Compound	System	Theory	Remark	Result
amorphous HfO2 bearing 6.7 OH groups per square nanometer	N atom (bonded to 3 H, and to Hf of the surface) of intact adsorbed NH3, adsorbate coverage of 0.84 per nm²	PBEsol ΔSCF on r²SCAN+rVV10 geometries	not checked against measurements; one small patch, and a learned potential made the glass	XPS chemical shift of N 1s vs. N bonded to 3 H in NH3(g) -0.46 eV
Ge(111), with one H on each top Ge atom	etch step (*Ge)3GeF + HF(g) + HF(g) → (*Ge)2GeF2 + *GeH + HF(g) (HF breaking the Ge-Ge back bond, with a second HF as the proton's relay), 1.25 nm² cell	HSE06-D3(BJ)//r²SCAN+rVV10	its k-points omit Γ, so the gap may be too wide	calculated electronic band gap of the thin slab prior to the step, with surface states included 1.82 eV; highest occupied level of the slab relative to the vacuum level before reaction -5.18 eV; slab conduction band minimum (CBM) including surface states, relative to vacuum, before reaction -3.36 eV; calculated thin-slab energy gap at the reaction saddle point, taking surface states into account 1.63 eV; calculated thin-slab band gap including surface states after the reaction step and removal of any gaseous product 1.89 eV; E_HOMO of the reacted slab (E_vac = 0, any gas product removed) -5.39 eV
an O vacancy with added N near the interface of amorphous Al2O3 on amorphous InGaZn4O7	0.1 Å into the amorphous Al2O3 from interface 1	HSE06	one site in one model; a nearby site is lower; a lower state of another sort isn't counted; a lower structure may be missing; a lower electronic state wasn't relaxed; includes a wider rearrangement of the stack; not checked against measurements	detachment energy of nitrogen as a free atom when the Fermi level lies at the valence band edge of amorphous InGaZn4O7 3.37 eV
alpha-gallium nitride	F_N defect, spin-polarized, total moment 0 μB at charge state +2 and 1 μB at charge state +1	HISS	one charge is never the lowest (negative U); such values missed their lab check	E_rel (q = +2, from the q = +1 geometry) 1.38 eV
product complex of the gas-phase reaction Al(CH3CH(CH3)O)(CH3)2 + Si(OH)(OSiH3)3 → Al(CH3)2(OH) + Si(OSiH3)3(OCH(CH3)2)	singlet; second reactant: a molecular model of a lone silanol; surface modeled: silica	PBE0-D3(BJ)//ωB97X-D3(BJ)	not checked against measurements	H − H(separated reactants) at 298 K -105.3 kJ/mol
amorphous TiO2 surface bearing 4.1 OH groups per nm²	tricarbonyl(trimethylenemethane)ruthenium adsorbed on a full inhibitor layer of trimethoxy(propyl)silane (bound by Si(nPr)(OMe)3 + H* → SiC5H13O2* + CH4O; 2.0 per nm²), lateral cell area 1.46 nm², under 10 Pa of gas	transition-state theory on optB88-vdW//r²SCAN+rVV10	not checked against measurements; one patch of a glass that a learned potential made; with estimated vibrations	log10(equilibrium coverage) of the molecularly adsorbed species at 250 °C, as a fraction of sites and with reactions neglected -6.1
WO3 on W(110)	-	RPBE//rev-vdW-DF2	the same calculation in rev-vdW-DF2 missed its lab check	adsorption energy ΔE_ads (exothermic negative) -4.85 eV; E_form (ref. W(s), H2O(g), H2(g)) -2.18 eV
La2Si2O7 with an amorphous structure	reaction La-O + H2O → La-OH + H-O of one molecule with one La-O bond, at one 2.51 Å bond picked as typical, with the attacked La bonded to 7 O, and the leaving O to 1 Si and 2 La at angles of 97° and 136° to the bond, before the molecule comes	r²SCAN+rVV10	a learned potential made the glass	Bader charge on La at the site of attack 2.21 e; QTAIM charge of the leaving O atom -1.54 e
hydroxylated α-Al2O3(0001) (15.3 nm⁻² bridging OH) with 4.4 nm⁻² adsorbed HF	lateral cell area of 1.37 nm²	r²SCAN+rVV10	a rebuilt layer, which a real surface needn't reach	no. of broken back bonds (whole cell) 12
EI fragmentation BH(OH2) + e⁻ → [H2O]⁺ + BH + 2e⁻ (gas phase)	-	B2GP-PLYP-D3(BJ)//ωB97X-D3(BJ)	not checked against measurements; a structure keeps a stray imaginary mode; the neutral has a lower form	thermochemical threshold Eth(0 K) 12.78 eV
HF attack on cluster-modeled low-k organosilicate (Si(OH)F2-CH3) in water with Si-C bond rupture	3 added explicit waters, c(etchant) = 1 mol/L, associative path instead of the lowest path located	ωB97M-V/SMD//B3LYP-D4	this method missed its lab check	activation free energy at 25 °C (largest rise from the reactants or any earlier minimum) 147.8 kJ/mol
lone ruthenium atom on a free-standing one-layer 1H-MoS2 membrane with one missing S atom in the top face	landing site for approach from below	r²SCAN+rVV10	this method missed its lab check	z − z_mid, with z_mid the mid-plane of the sheet -2.69 angstrom
clean RuAl(110)	Al atom (bonded to 2 C, and to 2 Ru of the surface) of intact adsorbed AlHMe2, adsorbate coverage of 1.00 per nm²	RPBE ΔSCF on r²SCAN+rVV10 geometries	its lab check passed, but had no case like this; partly dissociated, with a bond stretched by over 18%; at best metastable, as a reacted form is lower	Al 2p3/2 CLS relative to the substrate component 0.17 eV
hydroxylated (111) surface of bixbyite In2O3 with a bridging OH density of 3.4 nm⁻²	band of the O-H stretch of OH bonded to three In (one mode per cell) at the reacting site before the step O-H* + MoO2Cl2 → O-MoO2Cl* + HCl, lateral cell size 1.8 nm²	rev-vdW-DF2	-	mean length of the bonds involved in the stretch 0.974 angstrom
amorphous hydrogenated silicon carbonitride (a-SiCN:H) containing 39 at.% hydrogen (Si36N22C28H54 model)	reaction Si-C + H2 → Si-H + H-C of one molecule with one Si-C bond, at one 1.85 Å bond picked as typical, with the attacked Si bonded to 1 H, 1 N and 2 C, and the leaving C to 1 H and 3 Si at angles of 106°, 110° and 116° to the bond, with the molecule beside it, before it reacts	r²SCAN+rVV10	the glass is a bond-switching model	interatomic distance from the attacked Si center to the leaving-group C 1.85 angstrom; Si–H attack distance (target atom to the attacking atom of the molecule) 4.72 angstrom; internuclear distance r between the attacking and transferred H atoms of the molecule 0.75 angstrom; internuclear distance r from the migrating H to the leaving-group C 4.81 angstrom
glassy InGaZnO4	O atom (of those within 4 Å) whose 1s level changes most at an O vacancy (charge +2)	LAK ΔSCF on r²SCAN geometries	not checked against measurements; a learned potential made the glass; some sites include a lasting rearrangement of the glass	1-standard-deviation spread of the O 1s XPS chemical shift over 64 sites 0.39 eV